* Ga$_{3}$AlP$_{2}$As$_{2}$ [Fmm2]: r²SCANh atomic volume 21 Å^3/atom
* chalcopyrite CuInTe$_{2}$, point defect Bi$_\text{Te}$, 1 in every 16 substituted: PBEsol computed HOMO-LUMO energy gap ΔE$_{HL}$ 0.000 eV
* Mg2AuAg [P4/mmm], neutral N interstitial, 32-atom cell: r²SCAN electronic density of states near the Fermi level (within about 0.4 eV) 0.278 states/eV per atom
* CsKNiCl5 [Imm2]: r²SCAN50 net spin moment 0.1 μB per atom
* ordered In$_{0.5}$Al$_{0.5}$As (11$\bar{2}$0) [P3m1], thickness t = 12.4 Å: HSE06 surface energy per unit area 0.5 J/m^2
* CaLa$_{2}$Se$_{4}$ [P2/m]: PBEsol+D3(BJ) computed largest energy gap near the Fermi level 1.193 eV, computed HOMO-LUMO energy gap ΔE$_{HL}$ 1.193 eV
* MgZn$_{2}$O$_{3}$ [Amm2], point defect Fe$_\text{Zn}$ (site 3 of 4), 1 in every 8 substituted: vdW-DF computed HOMO-LUMO energy gap ΔE$_{HL}$ 0.000 eV
* MgScIr$_{2}$Ga$_{2}$, (11$\bar{2}$0)-oriented slab, roughly 9 Å in thickness, outermost Ga sites occupied by Ge: HISS (remark: doubtful) WF 4.5 eV
* Mg$_{4}$GaSn$_{5}$ [P4/mmm]: PET-OMat-S (machine-learned potential) lowest optical phonon frequency at Γ (imaginary shown as negative) 16.01 cm^-1
* Li$_{2}$Pb$_{2}$S$_{3}$ [C2/m]: LDA (remark: doubtful: it relaxed to a cell whose proportions differ from the given one's by over 8%) CBM effective mass 0.18 m_0
* Pb$_{2}$CdSSe$_{2}$ (100) [Imm2], thickness t = 10.3 Å: r²SCAN surface energy per unit area 0.6 J/m^2
* MgIrP [Pnma], point defect H$_\text{i}^{0}$, supercell of 24 atoms: r²SCAN greatest distance moved by any host atom 0.108 Å
* InAsS$_{3}$ [Pnma], point defect Sb$_\text{As}$, 1 in every 8 substituted: r²SCAN+D4 energy of substitution -0.7 eV
* Cd$_{3}$S$_{2}$Te (10$\bar{1}$0) [P6$_{3}$mc], thickness t = 7.4 Å: PET-OMAD-S (machine-learned potential) surface energy per unit area 0.3 J/m^2
* CaSeO$_{4}$ [I4$_{1}$/a], point defect Va$_\text{Se}^{0}$, supercell of 24 atoms: rev-vdW-DF2 computed largest energy gap near the Fermi level 1.309 eV, computed HOMO-LUMO energy gap ΔE$_{HL}$ 0.163 eV
* MoCoNi$_{2}$, (001)-oriented slab, thickness ≈ 8 Å, indexed as {0001} in the underlying hexagonal cell, Pt substituted for the outermost Co: PBEsol WF 5.4 eV
* ordered HfAs$_{0.5}$P$_{0.5}$ [R3m], point defect Sc$_\text{Hf}$ (site 2 of 2), 1 in every 26 substituted: r²SCAN electronic density of states near the Fermi level (within about 0.4 eV) 0.201 states/eV per atom
* SrNiAl$_{2}$ [Cmcm]: PET-OMat-S (machine-learned potential) (remark: without LO-TO splitting) highest phonon wavenumber at q = 0 (without LO–TO splitting) 331 cm^-1
* K$_{3}$Ba$_{6}$BiSb$_{2}$O$_{3}$ [C2/m]: PBEsol energy of mixing ΔE$_{mix}$ (reference states: KBa$_{2}$BiO and KBa$_{2}$SbO, both in space group P4/mmm) 0.305 meV/atom
* SnGe$_{2}$SiSe$_{4}$S$_{4}$ [P2]: PET-OMat-S (machine-learned potential) atomic volume 28 Å^3/atom
* InGa$_{4}$AsSb$_{4}$ [Cm]: HSE06 ΔE$_{f}$ -0.3 eV atom⁻¹
* orthorhombic La2SeSO2 [Cmc2_1, no. 36]: PBEsol atomic volume 20 Å^3/atom
* Sc$_{5}$Sb$_{4}$S (001) [I4/mmm], thickness t = 14.2 Å: HSE06 (remark: doubtful) WF 3.9 eV
* Ta$_{4}$V$_{3}$C$_{7}$ [R$\bar{3}$m]: HSE06 electronic density of states near the Fermi level (within about 0.4 eV) 0.340 states/eV per atom